Calculated properties

SiCl2 adsorbed on Co/Si-terminated CoSi2(110) was studied in rev-vdW-DF2, where its ΔE_ZPE,ads equals 0.04 eV, its net charge of the adsorbed species by Bader analysis equals 0.01 e, its adsorption-induced work function shift Δφ for a surface area of 1.21 nm² per adsorbate equals 0.21 eV and its harmonic ν_max of the adsorbate equals 524 cm-1.
Ru(Me-amd)2(CO)2 adsorbed on Ru(0001) (Me-amd: N,N'-dimethylacetamidinate) was studied in rev-vdW-DF2, where its ΔE_ZPE,ads equals -0.01 eV, its net charge of the adsorbed species by Bader analysis equals -0.91 e, its adsorption-induced work function shift Δφ for a surface area of 1.59 nm² per adsorbate equals -1.48 eV and its harmonic ν_max of the adsorbate equals 3051 cm-1.